With HSE06, we obtain for UBi2O6 (P-3m1) (+1.5% biaxial strain in the (0001) plane, other dimensions held) a calculated energy gap of 2.8 eV.
Calculations on orthorhombic CoPuC2 (Amm2, no. 38) (+1.5% (001) biaxial strain) with vdW-DF2 yield a density of states within about 0.2 eV of the Fermi energy of 1.456 states/eV per atom, a mean Fermi velocity ⟨vF⟩ of 0.879 10⁵ m/s, a degree of spin polarisation around EF of 90.68 % and a max. atomic spin moment ms of 5.071 Bohr magnetons.
With rVV10, we obtain for tetragonal PbSn2S3 (I4/mmm, no. 139) (keeping the Sn2HgS3 lattice) a VRH shear modulus G of 32.90 GPa, a Hill-averaged Young's modulus of 85.88 GPa, an elastic tensor component C11 of 125.6 GPa, an elastic tensor component C12 of 89.80 GPa, an elastic tensor component C13 of 21.34 GPa and an elastic tensor component C33 of 149.3 GPa.
Calculations on tetragonal RhLa3Se2 (I4/mmm, no. 139) with PET-OMat-S (machine-learned potential) (remark: without LO-TO splitting) yield a highest-frequency Γ mode without LO–TO splitting of 161 cm⁻¹.
With HSE06, we obtain for trigonal Cr2AsTe6 (P-31m, no. 162) a magnetization M of 0.4 μB/atom.
Calculations on monoclinic CuS (C2/c, no. 15) with LDA yield a calculated energy gap of 0.0 eV.
Calculations on rhombohedral In3Au8Ag (R3m, no. 160) with r²SCAN yield an average volume per atom of 20 Å³/atom.
With r²SCAN, we obtain for orthorhombic TiMg2O4 (Imma, no. 74) (-1.6% (010) biaxial strain) an effective mass of electrons of 1.71 m₀.
With r²SCAN, we obtain for Cu3Al (Pmmn) a unit-cell edge length a of 4.193 Å, a lattice parameter b of 5.109 Å, a unit-cell parameter c of 4.502 Å, a density ρ of 7.494 g/cm³ and a mean nearest-neighbor separation of 2.549 Å.
With r2SCAN+D3(BJ), we obtain for C9H7N5 (P-1) (remark: doubtful) a harmonic average of the effective mass of holes over crystal directions of 2.762 m₀.
Calculations on tetragonal Cu8Cd (I4/mmm, no. 139) with LDA yield a density of states within about 0.2 eV of the Fermi energy of 0.301 states/eV per atom.
With r²SCAN, we obtain for tetragonal CuLu2O4 (I4/mmm, no. 139) an average volume per atom of 12 Å³/atom.
With AM05, we obtain for cubic RhGe (F-43m, no. 216) a density of states within about 0.2 eV of the Fermi energy of 0.389 states/eV per atom, a mean Fermi velocity ⟨vF⟩ of 8.430 10⁵ m/s and a ΔE (vs. Pnma phase) of 668.2 meV atom⁻¹.
With r²SCAN, we obtain for orthorhombic FeSr2BaO5 (Immm, no. 71) (ferromagnetic order) (remark: doubtful: the k-mesh, or the interpolation on it, may be too coarse) a magnetization M of 0.3 μB/atom.
Calculations on orthorhombic C4H10N2O4 (P2_12_12_1, no. 19) (under 4 GPa) with rVV10 yield a lowest Γ-point phonon frequency excluding acoustic modes (imaginary reported as negative) of 54.09 cm⁻¹.
Calculations on hexagonal BaGe2 (P6/mmm, no. 191) with SOGGA11 yield a density of states within about 0.2 eV of the Fermi energy of 0.563 states/eV per atom, a VRH shear modulus G of 9.88 GPa, a Hill-averaged Young's modulus of 27.02 GPa, an elastic tensor component C11 of 51.09 GPa, an elastic tensor component C12 of 48.20 GPa and an elastic tensor component C13 of 13.36 GPa.
With r²SCAN, we obtain for rhombohedral Co3RuMo2 (R-3m, no. 166) a degree of spin polarisation around EF of -19.26 % and a max. atomic spin moment ms of 1.709 Bohr magnetons.
Calculations on tetragonal AlW6Ta (P4/mmm, no. 123) with r²SCAN yield a density of states within about 0.2 eV of the Fermi energy of 0.691 states/eV per atom.
With BEEF-vdW, we obtain for cubic Cu3Cr (Pm-3m, no. 221) (keeping the CrIr3 lattice) a bulk modulus K of 80 GPa.
With r²SCAN, we obtain for rhombohedral HfBaP2 (R-3m, no. 166) an average volume per atom of 25 Å³/atom.
With GGA-PBEsol, we obtain for Zn2SnSiP4 (I-4) a harmonic average of the effective mass of holes over crystal directions of 0.223 m₀, a VRH shear modulus G of 46.40 GPa, a Hill-averaged Young's modulus of 117.0 GPa, an elastic tensor component C11 of 124.2 GPa and an elastic tensor component C12 of 59.00 GPa.
Calculations on hexagonal ZnPt2La3Mg3 (P-62m, no. 189) with PET-OMat-S (machine-learned potential) yield a lowest Γ-point phonon frequency excluding acoustic modes (imaginary reported as negative) of 65.54 cm⁻¹.
Calculations on zinc-blende BeTe (+6.75% [110]/[001] shear strain) with MACE-MPA-0 (machine-learned potential) yield a strain energy of 16.88 meV atom⁻¹ and a shear stress σs of 3.439 GPa.
Calculations on monoclinic RuTl2Cl2Br4 (C2/m, no. 12) (-0.75% (010) biaxial strain) with GGA-PBEsol yield an average volume per atom of 27 Å³/atom.
Calculations on monoclinic ordered Y2Hf1.5Zr1.5O9 (Cm, no. 8) with r²SCAN yield an average volume per atom of 14 Å³/atom.
With r²SCAN, we obtain for orthorhombic Zn2PbO3 (Immm, no. 71) (under 10 GPa) an effective mass of electrons of 0.88 m₀.
With revTPSS, we obtain for triclinic InGaMgSe2STe (P1, no. 1) a calculated Eg (direct) of 1.596 eV.
With GAM, we obtain for orthorhombic CuFeGe (Cmcm, no. 63) a density of states within about 0.4 eV of the Fermi energy of 0.562 states/eV per atom and a max. atomic spin moment ms of 2.408 Bohr magnetons.
Calculations on Zr3Au2In (P4/mmm) with MS2 yield an average volume per atom of 20 Å³/atom.
With EAM (force field), we obtain for tetragonal NiPd4 (I4/mmm, no. 139) an average volume per atom of 14 Å³/atom.
Calculations on monoclinic Mg2B3 (C2/m, no. 12) (keeping the Mg2C3 lattice) with mTASK (remark: doubtful: a control may not isolate what it is meant to, or may not be quite as described) yield a density of states within about 0.2 eV of the Fermi energy of 0.171 states/eV per atom.
With HSE06, we obtain for monoclinic Li4CaAs2 (C2/m, no. 12) (keeping the CaLi4P2 lattice) an effective mass of electrons of 0.38 m₀.